Compound, Symmetry, Case, Method, Remark, Mean change in bond length on relaxing from the ideal cut [%], Largest distance between nuclei across the wire [Å]
dimolybdenum nitride, "I41/amd, tetragonal", "freestanding NW (wire axis ∥ [110], D = 0.48 nm), 9 atoms per repeat, as Mo6N3", r²SCAN, "partly reconstructed from the ideal cut; magnetic here, unlike the bulk, perhaps spuriously", -0.6, 3.3
PtSi, Pnma, "free-standing 0.98 nm diameter [100] nanowire, 28 atoms per repeat, as Pt14Si14", r²SCAN, partly reconstructed from the ideal cut, -1.6, 9.0